DFT results

[r²SCAN+rVV10//rev-vdW-DF2] dissociation step *CCC → *C2 + *C on the (211) facet of Rh (remark: not checked against measurements; the slab's lower magnetic state isn't used): reaction energy (each species adsorbed separately) = -1.13 eV
[harmonic transition-state theory on r²SCAN+rVV10//rev-vdW-DF2] cleavage of surface-bound acetylacetonate into adsorbed CH₃C(O)CHC(CH₂)O and one hydrogen adatom on the (0001) face of Co, acac: acetylacetonate (remark: the same calculation in rev-vdW-DF2 missed its lab check on barriers): log10 of the forward rate constant in s⁻¹ (200 °C) = 4.9, log10 of the forward rate constant in s⁻¹ (300 °C) = 6.4, log10 of the forward rate constant in s⁻¹ (400 °C) = 7.5, log10 of the backward rate constant in s⁻¹ (300 °C, per site at unit coverages) = 5.0
[r²SCAN+rVV10] one iridium atom on an unsupported 1H-MoTe₂ monolayer with a pair of tellurium vacancies stacked directly above one another in the two faces, adatom at its binding site (remark: this method missed its lab check): distance from the sheet's mid-plane = 0.40 Å
[r²SCAN-D4//ωB97X-D3(BJ)] gas-phase dissociative ionization e⁻ + InHMeCl → InHMe + Cl⁺ + 2 e⁻ (remark: not checked against measurements): thermochemical threshold energy at 0 K = 17.26 eV
[harmonic transition-state theory on rev-vdW-DF2] reaction of adsorbed cyclo[C(CHCH₃)CHCHCHCH] with adsorbed O to adsorbed cyclo[C(CHCH₂)CHCHCHCH] and OH on Ru(0001) (remark: this method missed its lab check on barriers): log10 of the forward rate constant in s⁻¹ (200 °C, per site at unit coverages) = -1.6, log10 of the forward rate constant in s⁻¹ (300 °C, per site at unit coverages) = 0.9, log10 of the forward rate constant in s⁻¹ (400 °C, per site at unit coverages) = 2.7, log10 of the backward rate constant in s⁻¹ (300 °C, per site at unit coverages) = 3.3
[B2GP-PLYP-D3(BJ)//ωB97X-D3(BJ)] the gas-phase dissociative ionization e⁻ + Ru(CNMe) → Ru + CNMe⁺ + 2 e⁻, CNMe: methyl isocyanide (remark: not checked against measurements; an atom's spin-orbit lowering may be too small): thermochemical threshold energy at 0 K = 13.26 eV
[BEEF-vdW on rev-vdW-DF2 geometries] alpha-phase Al₂O₃ with a clean exposed (0001) plane, ordered monolayer of the alcohol C12H26O (R-OH → RO* + H*, R = dodecyl, H* on a surface anion), grafting density 3.41 molecules/nm², 2 per simulation cell (remark: not checked against measurements): reaction energy per molecule (from the uncoated surface and the gas, negative if favourable) = -2.31 eV
[transition-state theory on rev-vdW-DF2//r²SCAN+rVV10] bare W(110), MoOCl4 adsorbed on a full inhibitor layer of butylphosphonic acid (bound by BuPO3H2 → PC4H10O3* + ½ H2; 5.4 per nm²), 1.48 nm² cell, gas at 10 Pa (remark: not checked against measurements; each molecule is taken to wait as the bound ion; the adsorbed precursor is ionized, so this holds only at about one per cell; with estimated vibrations): log10 of the equilibrium fractional coverage by the intact molecule, ignoring reactions (400 °C) = 0.0
[scalar-relativistic CCSD(T)] isolated system of one neutral boron atom and one neutral yttrium atom, lowest electronic state found, relative to the separated-atom limit (remark: not checked against measurements): interaction energy (0.9 Å apart) = 62.80 eV, interaction energy (1 Å apart) = 38.38 eV, interaction energy (1.1 Å apart) = 23.52 eV, interaction energy (1.2 Å apart) = 14.57 eV, interaction energy (1.3 Å apart) = 9.136 eV, interaction energy (1.4 Å apart) = 5.661 eV
[transition-state theory on ωB97M-V//r²SCAN+rVV10] a-SiO₂ slab with 4.1 surface OH per nm², reaction O-H* + HfCl4 → O-HfCl3* + HCl at a full inhibitor layer of butylphosphonic acid (bound by BuPO3H2 + OH* → PC4H10O3* + H2O; 3.4 per nm²), supercell area 1.45 nm², p_gas = 10 Pa (remark: not checked against measurements; an unconfirmed saddle; one patch of a glass that a learned potential made; the separated products may be too high; the slab has a lower form; with estimated vibrations): log10 of the net rate per site in s⁻¹, ignoring competing reactions (150 °C) = -16.3, log10 of the net rate per site in s⁻¹, ignoring competing reactions (250 °C) = -10.8, log10 of the net rate per site in s⁻¹, ignoring competing reactions (350 °C) = -7.1
[a collision-limit estimate on ωB97M-V//PBE0-D3(BJ)] gas-phase reaction TiH → Ti + H (remark: not checked against measurements; a ground state's spin is unsure): log10 of an upper bound on the high-pressure rate constant in s⁻¹ (200 °C) = -9.9, log10 of an upper bound on the high-pressure rate constant in s⁻¹ (300 °C) = -5.5, log10 of an upper bound on the high-pressure rate constant in s⁻¹ (400 °C) = -2.4
[RPBE//r²SCAN+rVV10] bare Si(100), with buckled dimers (p(2×2)), reaction MoO2Cl2 → MoO2Cl* + Cl* (dissociative adsorption), 1.18 nm² cell (remark: not checked against measurements; a more strongly bound state lies off this path; an electron probably moves on adsorption; the surface has already gained unpaired spins): adsorption energy before reaction (negative if bound) = -0.63 eV
[scalar-relativistic LDA] isolated system of one neutral oxygen atom and one neutral selenium atom, head-on approach along the lowest potential curve found, at the stated c.m. energy (remark: not checked against measurements): distance of closest approach (at 1 eV) = 1.251 Å, distance of closest approach (at 3 eV) = 1.219 Å, distance of closest approach (at 10 eV) = 1.137 Å, distance of closest approach (at 30 eV) = 1.009 Å, distance of closest approach (at 100 eV) = 0.819 Å, distance of closest approach (at 300 eV) = 0.611 Å
[r²SCAN+rVV10] polar orthorhombic (Pca21) ZrO2 with Ca on 3.12% of the cation sites and compensating vacancies on 1.56% of the O sites, (001) film at -1% biaxial strain, one quasi-random Zr31CaO63 cell: effective coordination number of Ca = 5.9, mean bond length of Ca = 2.290 Å, effective coordination number of Zr = 6.7, mean bond length of Zr = 2.136 Å, effective coordination number of O = 3.4, mean bond length of O = 2.137 Å
[rev-vdW-DF2] Ru–H bond scission of RuH* to Ru* + H* over the Al termination of RuAl(100) (remark: this method puts whole depositions too far uphill): reaction energy (each species adsorbed separately) = 0.24 eV
[HSE06] interstitial B in an Ru(0001)-electroded amorphous SiO₂ stack with an areal O excess of 1.1 nm⁻², interface #1, 1.4 Å from the electrode's outermost atomic layer, 10.5×10¹³/cm² (remark: one site in one model; run without spin; not checked against measurements): formation energy at the electrode's Fermi level (against α-rhombohedral B) = -1.55 eV
[optB88-vdW//rev-vdW-DF2] the reaction Hacac* → acac* + H* on Mo(111), Hacac: acetylacetone (enol), acac: acetylacetonate (remark: not checked against measurements): reaction energy (each species adsorbed separately) = -1.10 eV
[BEEF-vdW on rescaled rev-vdW-DF2 geometries] Sc-terminated ScSi(010) slab with Ru substituted at one Sc site 2.6 Å below the surface, axes c < a < b (remark: the same calculation in rev-vdW-DF2 missed its lab check on pure metals; reference state: run without spin, though it may be magnetic): segregation energy (from the like site 4.8 Å deep, negative if this site is favored) = 0.24 eV
[LAK on r²SCAN geometries] amorphous InGaZnO4 of low density (5.53 g/cm³), Zn atom (bonded to 4 O at 1.92 to 2.03 Å) (the lower in coupling of 2 such), defect-free, quenched sample 2 (remark: such values missed their lab check; a learned potential made the glass): quadrupole coupling C_Q of ⁶⁷Zn = -16.4 MHz
[r²SCAN+rVV10] monolayer MoSe₂ capped with one MoSSe layer (S-Mo-Se, Se facing up) in AbA CaC stacking order, stacking written from the bottom layer up, anion sites capitalized, lattice mismatch fully accommodated by strain (remark: not checked against measurements): valence band maximum relative to the vacuum above (at Γ) = -4.797 eV, share of the valence band maximum on layer 1 from the bottom = 60 %, share of the valence band maximum on layer 2 from the bottom = 40 %, conduction band minimum relative to the vacuum above (at K) = -3.991 eV, share of the conduction band minimum on layer 1 from the bottom = 0.00 %, share of the conduction band minimum on layer 2 from the bottom = 100 %
[transition-state theory on r²SCAN+rVV10] amorphous Si3N4 with 4.3 NH2 and 4.3 NH per nm², 1,3-diisopropylimidazol-2-ylidene adsorbed, 2.33 nm² cell, gas at 10 Pa (remark: not checked against measurements; one patch of a glass that a learned potential made; the slab has a lower form): log10 of the equilibrium fractional coverage by the intact molecule, ignoring reactions (250 °C) = -3.9
[LAK + Boltzmann transport with a constant relaxation time] gamma-TiAl (P4/mmm), r2SCAN structure (remark: the same calculation in r2SCAN missed its lab check on Hall coefficients for a constant mean free path; a component's sign depends on the scattering that is assumed): ordinary weak-field Hall coefficient at 295 K (negative if electron-like) (field along a) = -1.09 ×10⁻¹⁰ m³/C, ordinary weak-field Hall coefficient at 295 K (negative if electron-like) (field along c) = -0.481 ×10⁻¹⁰ m³/C, ordinary weak-field Hall coefficient at 295 K (negative if electron-like) (averaged over directions) = -0.887 ×10⁻¹⁰ m³/C
[r²SCAN on HSE06 geometries] wurtzite GaN (P63mc), interstitial N next to interstitial N, charge +1, spin 1/2, about C1 symmetry: net spin on all the Ga atoms = 0.07 electrons, net spin on all the N atoms = 0.93 electrons
[PBEsol + non-self-consistent spin-orbit coupling on rescaled r²SCAN geometries] zirconium nitride (Fm-3m) (remark: not checked against measurements): bulk ballistic conductance per area at 300 K (along [1-10]) = 1.14 ×10¹⁵ S/m²
[HSE06 on r²SCAN geometries] a-In-Ga-O (cation ratio In:Ga = 3:1), O atom (bonded to 4 In; 3.23 Å from the defect) at an O vacancy holding one H (charge +1; as H on metal; the missing O was bonded to 3 In and 1 Ga; nearest metals In at 2.0 Å, In at 2.2 Å, In at 2.3 Å, Ga at 2.9 Å and In at 3.7 Å) (remark: such values missed their lab check; a learned potential made the glass; the sign means little, as η is near 1): quadrupole coupling C_Q of ¹⁷O = -1.74 MHz
[r²SCAN] amorphous In-Ga-Zn oxide (In:Ga:Zn = 2:1:2), In atom (with a share of the trapped electrons; neighbours O at 2.19, 2.29, 2.36 and 2.45 Å; nearest metal Zn at 2.55 Å; 2.69 Å from the defect) at interstitial H (charge -1; as a hydroxyl; nearest metals Zn at 2.5 Å, In at 2.7 Å, Ga at 2.7 Å, Ga at 2.9 Å and Ga at 3.0 Å) (remark: a learned potential made the glass; it may ionize in a larger cell; metals trap two of the electrons, and in HSE06 such forms are almost never as stable as charge +1; includes a lasting rearrangement of the glass): gain of s electrons in the atom's sphere (relative to the same atom without the defect) = 0.23
[r²SCAN+rVV10] cobalt cluster (n = 6) on a bare TiC(100) substrate, lowest-energy geometry found, no chemical reaction with the support (remark: this method missed its lab check; the reference is hcp Co, though this method puts fcc lower): energy per atom relative to the bulk metal = 0.96 eV
[rev-vdW-DF2] one Mg atom on free-standing monolayer 1H-TaS2 with two S vacancies, one in each face and as close as they can be, at the transition state for passing through: deformation energy of the sheet = 2.79 eV
[r²SCAN+rVV10] HfO₂ (polar orthorhombic Pca2₁) doped with Sr on 6.25% of the cation sublattice and charge-balanced by vacancies on 3.12% of O sites, (111) thin film under +2% biaxial strain, one quasirandom Hf₃₀Sr₂O₆₂ supercell (remark: the polar phase is strongly distorted): mean Born effective charge of Sr = 2.61 e, mean Born effective charge of Hf = 5.15 e, mean Born effective charge of O = -2.58 e
[PW6B95-D3(BJ)//ωB97X-D3(BJ)] the gas-phase protolysis Al(CH3CH(CH3)O)(CH3)2 + HI → Al(CH3)2I + CH3CH(CH3)OH: reaction enthalpy at 298 K = -16.3 kJ/mol
[HSE06 on r²SCAN+rVV10 geometries] B-doped zinc-blende Ga₀.₇₅Sc₀.₂₅N (2.08% of cations replaced), relaxed lattice parameters and positions (zero stress), one Ga₃₅Sc₁₂BN₄₈ SQS, no configurational averaging (remark: not checked against measurements): energy relative to the wurtzite phase = 53.5 meV per formula unit
[r²SCAN-D4//PBE0-D3(BJ)] gas-phase reaction Sn(OMe)4 → Sn(OMe)3 + OMe (remark: not checked against measurements): bond dissociation enthalpy at 298 K = 265.0 kJ/mol